First-principles data

DFT-r2SCAN run on YCd4PO4 (P4/mmm) finished: atomic volume = 16.4 A^3/atom